DFT results

Q: What does HSE06 hybrid DFT give for a Ga dangling bond (back-bonds to two As and one O) near Al2O3 on In0.5Ga0.5As(001) with a cation-terminated surface (0.5 Å into the In0.5Ga0.5As from interface 2, the lower cation-terminated (001) face of In0.5Ga0.5As against Al2O3, total charge 0, reaction: Ga• + H2O → Ga-OH + H) (remark: one path at one site in one model; the released atom ends up bonded, not free; the products have a lower arrangement; not checked against measurements)?
A: The relative energy of the final state (zero: separated neutral dangling bond and H2O gas molecule) is 0.46 eV.

Q: What does r2SCAN+rVV10 give for ClF3 adsorbate on a clean bixbyite In2O3(111) slab (coverage 0.56 per nm², reacted: split into F2Cl (on In and O) and F (on In), 1 Cl-F bond opened) (remark: not checked against measurements; other products may be lower)?
A: The reactive adsorption energy from the gas (negative if exothermic) is -4.12 eV.

Q: What does binary-encounter-Bethe (BEB) theory on Hartree-Fock orbitals with an ωB97M-V threshold give for gaseous WF6(SMe2) (name: (dimethyl sulfide)hexafluorotungsten) (remark: not checked against measurements; Hartree-Fock's electronic state may differ from DFT's)?
A: The electron-impact TICS at 100 eV is 16.6 Å², the electron-impact TICS at 200 eV is 14.8 Å², the electron-impact TICS at 500 eV is 9.54 Å² and the electron-impact TICS at 1000 eV is 6.01 Å².

Task: estimate the r2SCAN molecular dynamics result for one impact of a neutral 5 eV H atom on bare Si(100), with buckled dimers (p(2×2)) (incident along the normal, on a line that passes 1.79 Å from Si at the top and 0.84 Å from Si 1.4 Å below the top, slab at 0 K, depths below the host's highest atom, negative above it) (remark: the slab is thin for this impact; one trajectory, not a mean).
Answer: projectile depth d(t = 104.1 fs) 14.57 Å

Task: estimate the DLPNO-CCSD(T)/CBS//B3LYP-D4 plus ωB97M-V/SMD solvation result for the acid-assisted hydrolytic rupture of the Si–F bond in Si(SiH3)3–F (a cluster mimicking halogen-etched silicon) by the H3O⁺ ion in aqueous media (1 further explicit water, etchant at 1 mol/L, direct path with no adduct) (remark: this method missed its lab check; no saddle was found, so a constrained structure stands in for it; with so few waters the separated reactants lie too high, so the etchant seems too reactive).
Answer: G(TS) − G(separated reactants) at 25 °C for forming Si-O, breaking Si-F and transferring H 104.9 kJ mol⁻¹

Q: What does ωB97M-V//ωB97X-D3(BJ) give for the gas-phase reaction HfCl4 + Si(OOH)(OSiH3)3 → Hf(OOSi(OSiH3)3)Cl3 + HCl (second reactant: a molecular model of a hydroperoxide; surface modeled: silica) (remark: another of the model's groups binds in the highest saddle, which may lie too low)?
A: The Eckart tunnelling factor κ at 100 °C for the highest TS is 1, the Eckart tunnelling factor κ at 200 °C for the highest TS is 1, the Eckart tunnelling factor κ at 300 °C for the highest TS is 1 and the Eckart tunnelling factor κ at 400 °C for the highest TS is 1.

Task: estimate the PBE0-D3(BJ)//ωB97X-D3(BJ) result for the dissociative attachment process e + RuCl(OH) → Cl⁻ + Ru(OH) in the gas phase (remark: not checked against measurements).
Answer: thermodynamic threshold energy at 0 K 0.72 eV

Q: What does HISS give for amorphous indium gallium oxide (1:5 In:Ga) with one O replaced by N (EF = EC, relative to ½N2 and ½O2, O site bonded in the pristine host to Ga at 1.91, 2.06 and 2.07 Å and In at 2.33 Å) (remark: a learned potential made the glass; not checked against measurements, and a related check on crystals missed; a single hole may be bound too weakly; one site in one model)?
A: The energy required to form the defect in charge state 0 is 5.06 eV.

Task: estimate the ωB97M-V//r2SCAN+rVV10 result for the reaction O-H* + InCl3 → O-InCl2* + HCl (first ligand exchange) on hydroxylated β-Ga2O3(010), with 5.8 terminal OH and 5.8 bridging OH per nm² (1.37 nm² cell) (remark: r2SCAN+rVV10 missed its lab check on barriers; no saddle was found).
Answer: barrier height referenced to the adsorbed state 2.33 eV

Task: estimate the PBE0-D3(BJ)//ωB97X-D3(BJ) result for the dissociative attachment process e + SnOBr2 → Br⁻ + SnOBr in the gas phase (remark: not checked against measurements).
Answer: thermodynamic threshold energy at 0 K -0.96 eV

Task: estimate the rev-vdW-DF2//r2SCAN+rVV10 result for an inhibitor layer of dichlorodimethylsilane (bound by SiMe2Cl2 + H* → SiC2H6Cl* + HCl) on amorphous Si3N4 film surface with NH2 and NH site densities of 4.3 and 4.3 nm⁻², respectively (surface cell area 1.16 nm²) (remark: r2SCAN+rVV10 missed its lab check on layers' densities and losses; one patch of a glass that a learned potential made; the slab has a lower form).
Answer: saturation coverage, until sites run out or further molecules gain over 0.5 eV less than the first 2.6 molecules per nm²

Task: estimate the HSE06 ΔSCF on r2SCAN+rVV10 geometries result for a surface O atom (bonded to H and Si, and to Hf of the adsorbate; level with the adsorbate-free surface's top heavy atom) beside the adsorbed product of the step O-Hf(NEtMe)3* + H → O-Hf(NEtMe)2(NMeCHMe)* + H2 (earlier: Hf(NEtMe)4 binds at O-H and loses NEtMe as HNEtMe) on low-cristobalite SiO2 (101) facet terminated by single silanols at 4.9/nm² (areal coverage of 0.61 per square nanometer) (remark: its lab check passed, but had no case like this; the product may have lower forms; less sure, as electrons probably drifted into a level that the hole pulls down).
Answer: O 1s core ionization energy (relative to the vacuum level of the surface with no adsorbate, calibrated using one experimental peak) 538.97 eV and ΔEB(O 1s) relative to the substrate line 1.02 eV

Q: What does PBE0-D3(BJ)//ωB97X-D3(BJ) give for the gas-phase ligand exchange Al(CH3CH(CH3)O)(CH3)2 + SiH2Cl2 → Al(CH3CH(CH3)O)(CH3)Cl + SiH2ClCH3 (remark: not checked against measurements)?
A: The enthalpy change of the reaction at 298 K is -80.7 kJ mol⁻¹.

Q: What does r2SCAN meta-GGA give for B2 AgCd (remark: not checked against measurements; the lattice has imaginary phonons at 295 K in one or more functionals)?
A: The ballistic-limit conductance per cross-sectional area, current crossing the (001) plane is 0.828 ×10¹⁵ S/m², the ballistic-limit conductance per cross-sectional area, current crossing the (110) plane is 0.804 ×10¹⁵ S/m², the ballistic-limit conductance per cross-sectional area, current crossing the (111) plane is 0.854 ×10¹⁵ S/m² and the orientation-averaged ballistic conductance per unit area is 0.826 ×10¹⁵ S/m².

Q: What does LAK with a full core hole on r2SCAN geometries give for an O atom (neighbours Ga at 1.87 Å (which has 4 O), In at 2.09 Å (6 O), In at 2.13 Å (5 O), Zn at 2.31 Å (5 O)) in amorphous InGaZnO4 (defect-free, quenched sample 7, rearranged to a lower form, 1 eV broadening, energy scale calibrated to ZnO's measured peak) (remark: such values missed their lab check; a learned potential made the glass)?
A: The leading-edge position of the O K-edge XAS at σ_abs = 0.25 Mb is 532.16 eV, the E_centroid (O K-edge XAS, 528–548 eV) is 538.55 eV, the energy of the 1st of 2 peaks in the oxygen K-edge X-ray absorption spectrum is 533.8 eV and the photon energy of O K-edge absorption peak 2 of 2 is 538.6 eV.

Task: estimate the r2SCAN-D4//ωB97X-D3(BJ) result for the gas-phase ion-pair formation e⁻ + NiCl2(NHMe2) → NiCl2⁻ + HNMe2⁺ + e⁻ (remark: not checked against measurements).
Answer: thermodynamic threshold energy at 0 K 6.73 eV